Simulation summary

* orthorhombic NbCr₂MoN₄ in Pmm2, orthorhombic: PW91 D(E) averaged from about 0.2 eV below to about 0.2 eV above E_F 0.499 states/eV per atom